First-principles data

formula	system	functional	remark	ΔEB(Ga 1s, initial state) with respect to the pristine-film Ga average [eV]	Ga 1s binding energy shift in the initial-state approximation, relative to the same atom without the defect [eV]
amorphous oxide of Ga and Zn in the atomic ratio 5:1	Ga atom (bonded to 5 O; to 4 O without the defect; 3.07 Å from the defect) at interstitial H (charge +1; as a hydroxyl; nearest metals Ga at 2.3 Å, Ga at 2.4 Å, Ga at 2.7 Å, Ga at 2.9 Å and Ga at 3.0 Å)	DFT-r2SCAN	not checked against measurements; a learned potential made the glass; without the cell's charged background, about 0.2 eV higher per unit of positive charge; with the core hole its sign may differ	0.12	0.09